Computed values

According to ωB97M-V//ωB97X-D3(BJ), the gas-phase dissociative ionization e⁻ + SnH2I → SnH2⁺ (as loosely held pieces) + I + 2 e⁻ (remark: not checked against measurements) has a reaction threshold energy from thermochemistry at 0 K of 9.36 eV.

At the r2SCAN+rVV10 level, a 3-atom Co cluster on TiN(111) terminated by a complete NH layer at the positions of the next N layer (not reacted with the substrate) (remark: this method missed its lab check; an idealized termination) shows an energy of the heaped or upright form less the flat-lying form of 1.49 eV.

According to r2SCAN+rVV10, initially clean Ru(0001) after adsorption of 5.3 H atoms per nm² (surface area of 0.76 nm² per cell) has a ⟨q_Bader⟩ before modification, surface Ru sites taking up 1 added H of -0.06 e, a mean net atomic charge (Bader) after modification, surface Ru with 1 added H neighbors of 0.04 e, an average initial length of the Ru–Ru back bonds left unbroken by the modification, for surface Ru atoms that bond to 1 added H of 2.656 Å and a mean interatomic distance along intact Ru–Ru back bonds in the modified surface, for surface Ru binding 1 added H of 2.660 Å.

According to r2SCAN+rVV10//rev-vdW-DF2, the reaction Ti(CH3CH(CH2)CH3)F3* → Ti(CH3C(CH2)CH3)F3* + H* on Al-terminated γ-TiAl(110) (remark: this method puts whole depositions too far uphill; the slab's lower magnetic state isn't used) has a reaction energy with each species adsorbed separately of 0.19 eV.

According to harmonic transition-state theory on optB88-vdW//rev-vdW-DF2, SiH3OC(CH3)(CHC(CH3)(O))* → SiH3* + acac* on Cu(111) (acac: acetylacetonate) (remark: the same calculation in rev-vdW-DF2 missed its lab check on barriers; it probably has a faster way to split) has a log₁₀(k_−1/s⁻¹), reverse step, per site with θ = 1 for each reacting adsorbate, T = 300 °C of 7.2 and a log10 of the probability of reaction per surface impingement from the gas at 300 °C of -3.2.

According to RPBE//rev-vdW-DF2, the reaction SiH3OC(CH3)(CHC(CH3)(O))* → acac* + SiH3* on Co/Si-terminated CoSi2(110) (acac: acetylacetonate) (remark: it probably has a faster way to split) has a transition-state energy relative to the gas-phase reactant of 0.92 eV.

According to DFT-r2SCAN, interstitial C in beta-Si3N4 in P63/m (charge +4, atom: C with 3 N at 1.33 to 1.38 Å and 2 Si at 2.16 Å, part of the defect) has a ground-state q_Bader(C) of 1.52 e.

At the scalar-relativistic MP2 level, an isolated neutral C–Cl atom pair (lowest-energy electronic solution found, classical scattering integral over the repulsive part of the pair potential, energy as E_CM) (remark: not checked against measurements) shows a σ_MT(E = 100 eV) of 2.01 Å², a σ_MT(E = 300 eV) of 1.06 Å², a σ_MT(E = 1000 eV) of 0.423 Å² and a σ_MT(E = 3000 eV) of 0.161 Å².

At the transition-state theory on HSE06-D3(BJ)//r2SCAN+rVV10 level, the reaction Ru(EtCp)(NC4H4) → C11H12NRu* + H* (by C-H scission; Ru(EtCp)(NC4H4) = (ethylcyclopentadienyl)(pyrrolyl)ruthenium) on amorphous MoO3, OH coverage 4.1 nm⁻² (native MoOx model) (cell footprint 1.46 nm², gas pressure set to 10 Pa) (remark: r2SCAN+rVV10 missed its lab check on sticking probabilities; an upper limit; from a constrained structure, not a true saddle; its electronic state is in doubt; one patch of a glass that a learned potential made; with estimated vibrations) shows a log₁₀ of the net reaction rate per surface site (s⁻¹) at 150 °C, side reactions ignored of -30.0, a log₁₀ of the net reaction rate per surface site (s⁻¹) at 250 °C, side reactions ignored of -23.9, a log₁₀ of the net reaction rate per surface site (s⁻¹) at 350 °C, side reactions ignored of -20.3 and a log₁₀ of the net reaction rate per surface site (s⁻¹) at 450 °C, side reactions ignored of -17.7.

At the transition-state theory on optB88-vdW//r2SCAN+rVV10 level, tetrakis(dimethylamido)hafnium adsorbed on a full inhibitor layer of bis(dimethylamino)dimethylsilane (bound by SiMe2(NMe2)2 → SiC6H17N2* + ½ H2; 2.0 per nm²) on Mo(110) (clean surface) (A = 1.54 nm² per cell) (remark: not checked against measurements; with estimated vibrations) shows a log10[k_des,mol (s⁻¹)] at 150 °C of 10.2, a log10[k_des,mol (s⁻¹)] at 250 °C of 11.9 and a log10[k_des,mol (s⁻¹)] at 350 °C of 13.1.

At the r2SCAN on r2SCAN+rVV10 geometries level, the reaction Si-H + HF → Si-F + H2 of one molecule with one Si-H bond in Si40C44H60 model of a-SiC:H at 42 at% H (single representative site, d(Si–H) = 1.48 Å, attacked Si coordination: 1 H + 3 C, leaving H coordination: 1 Si) (remark: not checked against measurements; the glass is a bond-switching model) shows a pre-reactive complex energy relative to the separated reactants (free molecule and empty glass) of -0.22 eV.

At the DFT-HSE06 level, a Si dangling bond (backed by three Si, a centre of the Pb family) near the interface of SiO2/Si(110) (1.0 angstroms inside the silicon from interface 1) (remark: one site in one model; this method failed its lab check) shows an E − E_v of Si for the vertical +1 → 0 transition of 0.34 eV, an ionic relaxation energy in charge state 0 after a vertical transition from charge state +1 of 0.26 eV, an E − E_v of Si for the vertical 0 → +1 transition of -0.11 eV, an ionic relaxation energy in charge state +1 after a vertical transition from charge state 0 of 0.18 eV and a mass-weighted distortion ΔQ (+1/0) of 2.3 amu^½ Å.

According to r2SCAN+rVV10, a free-standing (110) film of 8 cation layers cut from cubic (fluorite, Fm-3m) CeO2 (with 1 NH3 taken up on each face per 42 Å² cell) (remark: not checked against measurements) has a γ_surf (mean of both faces, relative to the crystal and free NH3 at 0 K) of 1.10 J/m², an energy relative to the bulk cubic (fluorite, Fm-3m) phase and free NH3 at 0 K of 356.2 meV per cation and an adsorption energy per NH3 relative to the bare film (negative if favorable) of -0.880 eV.

According to DFT-r2SCAN, an In atom (neighbours O at 2.05, 2.16, 2.16, 2.18 and 2.39 Å; nearest metal Zn at 3.05 Å; 2.12 Å from the defect) at an O vacancy (charge +1; the missing O was bonded to 2 In and 1 Ga; nearest metals In at 1.7 Å, In at 2.1 Å, Ga at 2.1 Å, Ga at 3.2 Å and Zn at 3.4 Å) in amorphous mixed oxide of indium, gallium and zinc in the atomic proportions 2:1:2 (remark: a learned potential made the glass; it may ionize in a larger cell; this form is never the stable one in HSE06) has a site-projected s spin magnetisation (PAW sphere) of 0.027 electrons, an atomic p spin population (PAW sphere) of 0.028 electrons and a n_d↑ − n_d↓ in the atom's PAW sphere of 0.012 electrons.

At the harmonic transition-state theory on r2SCAN+rVV10//rev-vdW-DF2 level, the dissociation of adsorbed SiCl3N(CH3)2 into adsorbed N(CH3)2 and SiCl3 on the Si-terminated (112) surface of tetragonal MoSi2 (remark: the same calculation in rev-vdW-DF2 missed its lab check on barriers; a lower path, on which other bonds change too, may exist; only an estimate, as no saddle converged) shows a log10(k_f/s⁻¹) at 200 °C of 1.2, a log10(k_f/s⁻¹) at 300 °C of 3.3, a log10(k_f/s⁻¹) at 400 °C of 4.9, a log₁₀(k_−1/s⁻¹), reverse step, per site with θ = 1 for each reacting adsorbate, T = 300 °C of -5.9 and a log10 of the probability of reaction per surface impingement from the gas at 300 °C of -6.6.

According to DFT-r2SCAN, polar orthorhombic (Pca21) ZrO2 with La on 3.12% of the cation sites and F on 1.56% of the anion sites (at zero stress, single quasirandom Zr31LaO63F supercell without domain walls, tensor axes: 1 long axis, 3 along P (P = 0 in fluorite)) (remark: not checked against measurements) has an elastic stiffness constant C11 of 335 GPa, an elastic stiffness constant C22 of 377 GPa, an elastic stiffness constant C33 of 367 GPa, an elastic stiffness constant C23 of 126 GPa, an elastic stiffness constant C13 of 99 GPa and an elastic stiffness constant C12 of 131 GPa.